DFT results

Q: What does r²SCAN with a full core hole give for an O atom (neighbours Ga at 1.82 Å (which has 4 O), Ga at 1.90 Å (6 O), Ga at 1.96 Å (6 O)) in Ga$_{2}$O$_{3}$ (amorphous) (sample 8, generated by quenching, no defect introduced, smeared by 1 eV, energy axis anchored to the peak position measured for ZnO) (remark: not checked against measurements; a learned potential made the glass)?
A: The σ$_{peak}$ (O K-edge absorption, 1st of 2 peaks) is 1.03 Mb and the O K-edge absorption cross section at the 2nd of 2 peaks is 1.02 Mb.

Task: estimate the r²SCAN with half a core hole result for an O atom (neighbours Ga at 1.89 Å (which has 5 O), Ga at 1.90 Å (4 O), In at 2.18 Å (5 O)) in amorphous oxide of In and Ga in the atomic ratio 2:1 (sample 1, generated by quenching, no defect introduced, smeared by 1 eV, energy axis anchored to the peak position measured for ZnO) (remark: not checked against measurements; a learned potential made the glass).
Answer: σ$_{peak}$ (O K-edge absorption, 1st of 3 peaks) 1.07 Mb, O K-edge absorption cross section at the 2nd of 3 peaks 1.34 Mb and O K-edge NEXAFS cross section at the 3rd of 3 maxima 0.45 Mb

Task: estimate the r²SCAN with a full core hole result for an O atom (neighbours Zn at 1.99 Å (which has 4 O), Zn at 2.01 Å (4 O), Zn at 2.05 Å (4 O), In at 2.17 Å (5 O); 2.59 Å from the defect) at an O vacancy (charge +2; the missing O was bonded to 1 In and 3 Zn; nearest metals Zn at 1.9 Å, Zn at 2.3 Å, In at 2.3 Å, Zn at 2.6 Å and Zn at 2.9 Å) in amorphous In-Zn oxide (In:Zn = 1:2) (1 eV broadening, energy scale calibrated to ZnO's measured peak) (remark: not checked against measurements; a learned potential made the glass).
Answer: σ$_{peak}$ (O K-edge absorption, 1st of 2 peaks) 1.16 Mb and O K-edge absorption cross section at the 2nd of 2 peaks 0.41 Mb

Task: estimate the r²SCAN with half a core hole result for an O atom (neighbours Ga at 1.90 Å (which has 5 O), Zn at 1.92 Å (4 O), In at 2.12 Å (5 O)) in low-density amorphous structure of InGaZnO$_{4}$ at 4.75 grams per cubic centimetre (sample 5, generated by quenching, no defect introduced, smeared by 1 eV, energy axis anchored to the peak position measured for ZnO) (remark: not checked against measurements; a learned potential made the glass).
Answer: σ$_{peak}$ (O K-edge absorption, 1st of 4 peaks) 1.21 Mb, O K-edge absorption cross section at the 2nd of 4 peaks 0.97 Mb, O K-edge NEXAFS cross section at the 3rd of 4 maxima 0.73 Mb and O K-edge absorption cross section at the 4th of 4 peaks 0.54 Mb

Q: What does r²SCAN with a full core hole give for an O atom (neighbours Ga at 1.83 Å (which has 4 O), Ga at 1.86 Å (4 O), Zn at 2.02 Å (4 O)) in amorphous indium gallium zinc oxide with an atomic ratio of In:Ga:Zn = 1:2:1 (sample 6, generated by quenching, no defect introduced, smeared by 1 eV, energy axis anchored to the peak position measured for ZnO) (remark: not checked against measurements; a learned potential made the glass)?
A: The σ$_{peak}$ (O K-edge absorption, 1st of 2 peaks) is 1.15 Mb and the O K-edge absorption cross section at the 2nd of 2 peaks is 1.15 Mb.

Task: estimate the LAK with a full core hole on r²SCAN geometries result for an O atom (neighbours Ga at 1.83 Å (which has 4 O), Ga at 2.04 Å (5 O), Ga at 2.06 Å (5 O), Ga at 2.10 Å (5 O)) in amorphous oxide of In and Ga in the atomic ratio 1:2 (sample 8, generated by quenching, no defect introduced, smeared by 1 eV, energy axis anchored to the peak position measured for ZnO) (remark: not checked against measurements; a learned potential made the glass).
Answer: σ$_{peak}$ (O K-edge absorption, 1st of 2 peaks) 1.22 Mb and O K-edge absorption cross section at the 2nd of 2 peaks 0.80 Mb

Q: What does r²SCAN with a full core hole give for an O atom (neighbours Ga at 1.83 Å (which has 4 O), Zn at 2.12 Å (5 O), In at 2.19 Å (5 O), Zn at 2.21 Å (5 O)) in amorphous indium gallium zinc oxide with an atomic ratio of In:Ga:Zn = 3:2:1 (sample 8, generated by quenching, no defect introduced, smeared by 1 eV, energy axis anchored to the peak position measured for ZnO) (remark: not checked against measurements; a learned potential made the glass)?
A: The σ$_{peak}$ (O K-edge absorption, 1st of 2 peaks) is 1.28 Mb and the O K-edge absorption cross section at the 2nd of 2 peaks is 0.44 Mb.

Task: estimate the LAK with a full core hole on r²SCAN geometries result for an O atom (neighbours Zn at 1.92 Å (which has 4 O), Ga at 1.94 Å (5 O), Zn at 1.96 Å (4 O), Zn at 2.09 Å (4 O)) in amorphous indium gallium zinc oxide with an atomic ratio of In:Ga:Zn = 1:3:6 (sample 7, generated by quenching, no defect introduced, smeared by 1 eV, energy axis anchored to the peak position measured for ZnO) (remark: not checked against measurements; a learned potential made the glass).
Answer: σ$_{peak}$ (O K-edge absorption, 1st of 4 peaks) 0.91 Mb, O K-edge absorption cross section at the 2nd of 4 peaks 0.65 Mb, O K-edge NEXAFS cross section at the 3rd of 4 maxima 0.84 Mb and O K-edge absorption cross section at the 4th of 4 peaks 0.53 Mb

Task: estimate the r²SCAN with a full core hole result for the mean spectrum of 64 random O atoms in amorphous In-Zn oxide (In:Zn = 2:1) (defect-free, 1 eV broadening, energy scale calibrated to ZnO's measured peak) (remark: not checked against measurements; a learned potential made the glass).
Answer: σ$_{peak}$ (O K-edge absorption, 1st of 2 peaks) 0.92 Mb and O K-edge absorption cross section at the 2nd of 2 peaks 0.72 Mb

Q: What does r²SCAN with half a core hole give for an O atom (neighbours Ga at 1.84 Å (which has 4 O), Ga at 1.84 Å (4 O), Ga at 2.08 Å (5 O)) in amorphous oxide of In and Ga in the atomic ratio 1:5 (sample 8, generated by quenching, no defect introduced, smeared by 1 eV, energy axis anchored to the peak position measured for ZnO) (remark: not checked against measurements; a learned potential made the glass)?
A: The σ$_{peak}$ (O K-edge absorption, 1st of 3 peaks) is 1.12 Mb, the O K-edge absorption cross section at the 2nd of 3 peaks is 1.10 Mb and the O K-edge NEXAFS cross section at the 3rd of 3 maxima is 0.55 Mb.

Task: estimate the r²SCAN with a full core hole result for an O atom (neighbours In at 2.02 Å (which has 5 O), In at 2.03 Å (6 O), Zn at 2.09 Å (5 O); 3.99 Å from the defect) at an O vacancy (charge +2; the missing O was bonded to 4 In; nearest metals In at 2.0 Å, In at 2.6 Å, In at 2.6 Å, In at 2.7 Å and In at 3.6 Å) in amorphous indium gallium zinc oxide with an atomic ratio of In:Ga:Zn = 4:1:1 (broadening width 1 eV, energies corrected to reproduce the experimental peak in ZnO) (remark: not checked against measurements; a learned potential made the glass; includes a lasting rearrangement of the glass).
Answer: σ$_{peak}$ (O K-edge absorption, 1st of 4 peaks) 0.78 Mb, O K-edge absorption cross section at the 2nd of 4 peaks 0.74 Mb, O K-edge NEXAFS cross section at the 3rd of 4 maxima 0.69 Mb and O K-edge absorption cross section at the 4th of 4 peaks 0.41 Mb

Q: What does r²SCAN with half a core hole give for an O atom (neighbours In at 2.09 Å (which has 6 O), In at 2.16 Å (5 O), In at 2.19 Å (5 O), In at 2.26 Å (6 O)) in In$_{2}$O$_{3}$ (amorphous) (sample 7, generated by quenching, no defect introduced, smeared by 1 eV, energy axis anchored to the peak position measured for ZnO) (remark: not checked against measurements; a learned potential made the glass)?
A: The σ$_{peak}$ (O K-edge absorption, 1st of 3 peaks) is 1.26 Mb, the O K-edge absorption cross section at the 2nd of 3 peaks is 0.87 Mb and the O K-edge NEXAFS cross section at the 3rd of 3 maxima is 0.83 Mb.

Q: What does r²SCAN with a full core hole give for an O atom (neighbours In at 2.19 Å (which has 6 O), In at 2.23 Å (6 O), In at 2.29 Å (6 O), In at 2.36 Å (6 O)) in amorphous oxide of In and Ga in the atomic ratio 3:1 (sample 6, generated by quenching, no defect introduced, smeared by 1 eV, energy axis anchored to the peak position measured for ZnO) (remark: not checked against measurements; a learned potential made the glass)?
A: The σ$_{peak}$ (O K-edge absorption, 1st of 4 peaks) is 1.02 Mb, the O K-edge absorption cross section at the 2nd of 4 peaks is 0.93 Mb, the O K-edge NEXAFS cross section at the 3rd of 4 maxima is 0.39 Mb and the O K-edge absorption cross section at the 4th of 4 peaks is 0.34 Mb.

Q: What does r²SCAN with half a core hole give for an O atom (neighbours Ga at 1.86 Å (which has 4 O), Ga at 1.91 Å (4 O), In at 2.13 Å (5 O)) in amorphous In-Ga-Zn oxide (In:Ga:Zn = 2:3:1) (defect-free, quenched sample 7, rearranged to a lower form, 1 eV broadening, energy scale calibrated to ZnO's measured peak) (remark: not checked against measurements; a learned potential made the glass)?
A: The σ$_{peak}$ (O K-edge absorption, 1st of 2 peaks) is 1.32 Mb and the O K-edge absorption cross section at the 2nd of 2 peaks is 0.45 Mb.

Q: What does LAK with a full core hole on r²SCAN geometries give for an O atom (of a hydroxyl; neighbours Ga at 1.91 Å (which has 4 O), Ga at 1.94 Å (5 O); H at 0.970 Å; 0.97 Å from the defect) at interstitial H (charge +1; as a hydroxyl; nearest metals Ga at 2.4 Å, Ga at 2.5 Å, Ga at 2.9 Å, Ga at 3.0 Å and Ga at 3.0 Å) in amorphous oxide of Ga and Zn in the atomic ratio 5:1 (broadening width 1 eV, energies corrected to reproduce the experimental peak in ZnO) (remark: not checked against measurements; a learned potential made the glass)?
A: The σ$_{peak}$ (O K-edge absorption, 1st of 2 peaks) is 1.86 Mb and the O K-edge absorption cross section at the 2nd of 2 peaks is 0.72 Mb.

Task: estimate the r²SCAN with a full core hole result for an O atom (neighbours Zn at 2.12 Å (which has 4 O), In at 2.15 Å (5 O), In at 2.15 Å (6 O), In at 2.18 Å (5 O)) in amorphous In-Ga-Zn oxide (In:Ga:Zn = 10:1:1) (defect-free, quenched sample 7, 1 eV broadening, energy scale calibrated to ZnO's measured peak) (remark: not checked against measurements; a learned potential made the glass).
Answer: σ$_{peak}$ (O K-edge absorption, 1st of 3 peaks) 1.10 Mb, O K-edge absorption cross section at the 2nd of 3 peaks 0.89 Mb and O K-edge NEXAFS cross section at the 3rd of 3 maxima 0.45 Mb